Computed values

Compound; Case; Theory; Remark; Relative energy of the upright or heaped isomer with respect to the flat-lying isomer [eV]
Ti_4 cluster on 1L-MoSe2; no reaction with the surface; rev-vdW-DF2; "the same calculation in r2SCAN+rVV10 missed its lab check; rests on an intact structure that is metastable against reacting with the surface"; -0.40
Zn_6/InP(110) (clean surface); no reaction with the surface; HSE06+D3(BJ)//r²SCAN+rVV10; "the same calculation in r2SCAN+rVV10 missed its lab check; the flat form isn't level"; 0.03
a 2-atom Sn cluster on α-cristobalite SiO2(101) with 2.4 OSiMe3 and 2.4 OH per nm²; unreacted with the surface; HSE06+D3(BJ)//r²SCAN+rVV10; "the same calculation in r2SCAN+rVV10 missed its lab check; may include a change of the surface itself; an atom lies within the surface"; -0.30
a 4-atom Sn cluster on β-Si3N4(10-10) with 4.5 NH2 and 4.5 NH per nm²; unreacted with the surface; r²SCAN+rVV10; "this method missed its lab check; may include a change of the surface itself; the flat form isn't level"; -0.12
2-atom Mg cluster on hydroxylated α-Al2O3(0001), with 15.3 bridging OH per nm²; no reaction with the surface; HSE06+D3(BJ)//r²SCAN+rVV10; "the same calculation in r2SCAN+rVV10 missed its lab check; the flat form isn't level"; 0.02
Ti_4/NiAl(110) (clean surface); no reaction with the surface; RPBE; the same calculation in r2SCAN+rVV10 missed its lab check; 1.02
Re_6 cluster on 1L-MoS2; no reaction with the surface; HSE06+D3(BJ)//r²SCAN+rVV10; "the same calculation in r2SCAN+rVV10 missed its lab check; the program warned about an electronic state"; -2.37
adsorbed niobium cluster of 2 atoms on graphene; no reaction with the surface; DFT (PBEsol); the same calculation in r2SCAN+rVV10 missed its lab check; 0.59